According to HSEsol, Al$_{6}$Te$_{2}$Se$_{3}$S (P3m1) (+1% equibiaxial strain in (0001)) has a CBM effective mass of 0.43 m0.